strained cells' stresses (r²SCAN) run on half-Heusler TiPdSn (F-43m) finished: longitudinal modulus C_L as entered in AMSET = 202 GPa